Calculated properties

Q: What does ωB97X-D3(BJ) give for gaseous ZnMe2(thf)⁺ (doublet, cation of: dimethyl(tetrahydrofuran)zinc)?
A: The zero-point energy is 5.147 eV.

Q: What does ωB97X-D3(BJ) give for gaseous SnH3(OMe)⁺ (doublet, cation of: trihydrido(methoxo)tin)?
A: The zero-point energy is 1.618 eV.

Task: estimate the ωB97X-D3(BJ) result for gaseous [(AlH3)2]⁺ (doublet, cation of: aluminium trihydride dimer).
Answer: zero-point energy 1.157 eV, ω_min (harmonic) 264 cm⁻¹ and highest normal-mode frequency (harmonic) 2056 cm⁻¹

Q: What does ωB97X-D3(BJ) give for gaseous SbH2(OiPr)⁺ (doublet, cation of: dihydrido(isopropoxo)antimony) (remark: the ion is at best metastable)?
A: The zero-point energy is 3.055 eV.

Q: What does ωB97X-D3(BJ) give for gaseous NbFCl4 (name: tetrachlorofluoroniobium)?
A: The zero-point energy is 0.213 eV, the ω_min (harmonic) is 65 cm⁻¹ and the highest normal-mode frequency (harmonic) is 672 cm⁻¹.

Task: estimate the ωB97X-D3(BJ) result for gaseous Pt(CO)4⁻ (doublet, in loosely held pieces, anion of: tetracarbonylplatinum).
Answer: zero-point energy 0.778 eV

Task: estimate the ωB97X-D3(BJ) result for gaseous NEt3 (name: triethylamine).
Answer: zero-point energy 5.648 eV

Q: What does ωB97X-D3(BJ) give for gaseous ZrCl2(NMe2)2 (name: dichlorobis(dimethylamido)zirconium)?
A: The zero-point energy is 4.540 eV.